Formula, Space group, System, Method, Remark, Result
4H-SiC, -, "interstitial nickel (Ni(i)), 4H polytype, charge +1, spin 1/2, about Cs symmetry, nucleus: C with 4 Si at 1.85 to 2.06 Å and 1 Ni at 1.90 Å, 1.9 Å from the atom with the most spin", r²SCAN on HSE06 geometries, in a test radical the isotropic part was over 25% off the all-electron value, isotropic ¹³C hyperfine coupling a 27.7 MHz; axial ¹³C hyperfine coupling b (A∥ = a + 2b) 16.2 MHz
cubic diamond (C), -, "lattice vacancy (Va(C)), charge -1, spin 3/2, about Td symmetry, nucleus: C with 4 C at 1.54 to 1.55 Å, 2.44 Å from the atom with the most spin, mean of 12 alike", PBEsol on HSE06 geometries, -, isotropic ¹³C hyperfine coupling a 10.2 MHz; axial ¹³C hyperfine coupling b (A∥ = a + 2b) 1.43 MHz; net spin on the atom (in its Voronoi cell) 0.033 electrons
diamond cubic Si, Fd-3m, "interstitial C next to interstitial F, charge 0, spin 1/2, about Cs symmetry, nucleus: C with 3 Si at 1.79 to 1.87 Å, part of the defect and with the most spin", r²SCAN on HSE06 geometries, sensitive to the k-mesh; in a test radical the isotropic part was over 25% off the all-electron value, isotropic ¹³C hyperfine coupling a 104 MHz; axial ¹³C hyperfine coupling b (A∥ = a + 2b) 51.3 MHz